With SCAN, we obtain for Ga2SbSe4 (I4/m, #87) a density of states within about 0.2 eV of the Fermi level of 0.639 states/eV per atom.
Calculations on AuIn (Pnma) with HSE06 yield a density of states within about 0.2 eV of the Fermi level of 0.241 states/eV per atom.
With MACE-MPA-0 (machine-learned potential), we obtain for intermetallic Ti4AgZn (P4/mmm, #123) (remark: doubtful: it relaxed to a cell whose proportions differ from the given one's by over 8%) a bulk modulus of 114 GPa.
With MACE-MPA-0 (machine-learned potential), we obtain for Sr2CdSn3 (Cm) a volume of 30.9 Å³/atom.
With r²SCAN, we obtain for the beryllium magnesium tin arsenide BeMgSn2As4 (I-4, #82) an energy of formation of -0.32 eV/atom.
Calculations on the yttrium scandium nitride YScN2 (Pmmn, #59) (-0.75% biaxial strain in the (001) plane) with r²SCAN yield a lowest optical phonon at the zone centre (negative if imaginary) of 150.3 cm⁻¹.
Calculations on intermetallic Ti5NbRh2 (P-4m2, #115) with r2SCAN-L yield an energy of formation of -0.39 eV/atom.
With HSE06, we obtain for the iron lead antimonide Fe3PbSb2 (P-6m2, #187) (remark: without LO-TO splitting) a top optical phonon of 238 cm-1.
Calculations on chalcopyrite CuAlSe2 (I-42d, #122) (+2.25% uniaxial strain along [110], other dimensions held) with r²SCAN yield a lowest optical phonon at the zone centre (negative if imaginary) of 64.10 cm⁻¹.
Calculations on intermetallic LaLuScAg3 (I4/mmm, #139) with HISS yield a volume of 23.7 Å³/atom.
Calculations on the zirconium iridium phosphide ZrIrP (P-62m, #189) with PBEsol (remark: doubtful) yield a resistivity from phonons at 300 K (in the basal plane) of 434.8 μΩ cm, a resistivity from phonons at 300 K (along c) of 330.3 μΩ cm, an electron-phonon coupling constant λ of 2.760 and an electrons' mean free path at 300 K of 0.967 nm.
Calculations on BaTeSe2 (P4mm, #99) (-2% biaxial strain in the (001) plane) with WC yield an energy relative to the unstrained cell of 11.64 meV/atom and a mean in-plane stress, positive in tension of -3.142 GPa.